{"formula": "rock-salt BaTe", "sg": "Fm-3m, no. 225", "xc": "AM05", "calculated minimum direct band gap [eV]": 1.854}
{"formula": "Hg2Zn3S4Se", "sg": "R3m", "xc": "PBEsol", "orientationally averaged effective hole mass (harmonic average) [m₀]": 0.180}
{"formula": "W9Ga2Si16", "sg": "P1", "case": "close pair", "xc": "r²SCAN+SOC", "remark": "doubtful: it includes the strain energy of another functional's geometry", "pair binding energy (negative = bound) [eV]": 0.119}
{"formula": "CaPd2As2", "sg": "I4/mmm", "case": "(100) surface, 4.3 Å film", "xc": "PBEsol", "average nearest-neighbor distance ⟨d_NN⟩ [angstrom]": 2.514, "distance between the top and bottom atomic planes of the slab [angstrom]": 2.581, "minimum interatomic distance [angstrom]": 2.434}
{"formula": "NiCu3 (0 1 0)", "sg": "C2/m, no. 12", "case": "d_slab = 7.5 Å", "xc": "WC", "remark": "doubtful", "DOS near E_F (about ±0.2 eV) [states/eV per atom]": 0.457}
{"formula": "Ni4CuAuIn6", "sg": "Immm, no. 71", "xc": "PBE", "energy of mixing ΔE_mix (reference states: Ni2AuIn3 and Ni2CuIn3, both in space group Cmmm) [meV per atom]": 5.707}
{"formula": "rock-salt NaBr (0 0 1)", "sg": "Fm-3m, no. 225", "case": "d_slab = 8.9 Å", "experiment": "surface energy = 0.178 J/m² ((001) face, extrapolated to 0 K, cleavage or contact angle)", "xc": "PBE+D3", "remark": "doubtful: it includes the strain energy of another functional's geometry", "E_surf [J/m^2]": 0.27}
{"formula": "InAlSb2", "sg": "R3m", "case": "(11-20) surface, 9.0 Å film", "xc": "r²SCAN", "electron affinity χ [eV]": 3.97}
{"formula": "Sn2SiGeO8", "sg": "Immm", "xc": "PBEsol", "K_0 [GPa]": 228}
{"formula": "CaAl2Si2-type BaCd2As2 (10-11)", "case": "d_slab = 6.9 Å", "xc": "r²SCAN", "E_surf [J/m^2]": 0.72}
{"formula": "CsCl-type RuSi (1 1 0)", "case": "d_slab = 12.5 Å", "xc": "PBE", "E_vac − E_F [eV]": 4.91}
{"formula": "In2GaAs3", "sg": "Cm, no. 8", "xc": "r²SCAN", "atomic volume [Å³ per atom]": 26.5}
{"formula": "NbWS4", "sg": "P-6m2, no. 187", "case": "bromine incorporated on the sulfur sublattice (next to 3 Nb), site fraction 1/16", "xc": "LDA", "DOS near E_F (about ±0.4 eV) [states/eV per atom]": 0.276}
{"formula": "ScInCS", "sg": "P3m1", "case": "neutral C vacancy, 36-atom cell, from the pure elements", "xc": "PBEsol", "remark": "doubtful", "E_f [eV]": -0.48}
{"formula": "InGaAlAs3", "sg": "P3m1, no. 156", "xc": "PET-OMat-S (machine-learned potential)", "lowest zone-centre optic mode frequency (negative when imaginary) [1/cm]": 44.41}
{"formula": "Al3NPAs", "sg": "Imm2, no. 44", "xc": "MACE-MPA-0 (machine-learned potential)", "remark": "doubtful: it relaxed to a cell whose proportions differ from the given one's by over 8%", "formation energy from the elements [eV per atom]": -0.63}
{"formula": "Ta2O5 (0 1 0)", "sg": "Cmmm, no. 65", "case": "d_slab = 13.0 Å", "experiment": "Ta2O5 (phase not stated): electron affinity = 3.3 eV", "xc": "r²SCAN+D3(BJ)-ATM", "electron affinity χ [eV]": 4.47}
{"formula": "SnSi5C4Ge2", "sg": "P1, no. 1", "case": "neutral carbon-site vacancy (site 2 of 4), supercell size: 24 atoms, reference: pure elements", "xc": "LDA", "E_f [eV]": 1.78}
{"formula": "AsPV2O8", "sg": "Amm2, no. 38", "xc": "revTPSS", "remark": "doubtful: it includes the strain energy of another functional's geometry", "formation energy from the elements [eV per atom]": -1.91}
{"formula": "MgSiN2", "sg": "R-3m", "case": "Zn substituting for Mg, 1 in 7", "xc": "PBEsol", "substitutional energy [eV]": 2.24}
{"formula": "K2SeS2", "sg": "Cc, no. 9", "case": "phosphorus incorporated on the selenium sublattice, site fraction 1/6", "xc": "PBEsol", "total spin magnetic moment of the cell [μ_B]": 1, "maximum site-projected spin moment [μ_B]": 0.190}
{"formula": "Mg2ZnO3 (0 0 1)", "sg": "Immm, no. 71", "case": "d_slab = 9.1 Å", "xc": "PBE", "E_surf [J/m^2]": 1.97}
{"formula": "SnGeSi", "sg": "P3m1, no. 156", "xc": "r²SCAN", "DOS near E_F (about ±0.4 eV) [states/eV per atom]": 0.047}
{"formula": "CoPtNi", "sg": "P2/m", "case": "(001) surface, 6.4 Å film", "xc": "EAM (force field)", "E_surf [J/m^2]": 2.55}